Calculated properties

Q: What does DFT-LDA give for SnGe3S4 (C2/m) (-3% biaxial strain in the (001) plane)?
A: The volume per atom is 19.2 Å3/atom.

Task: estimate the GFN1-xTB (tight binding) result for spinel ZnGa2O4 (Fd-3m, cubic).
Answer: volume per atom 11.7 Å3/atom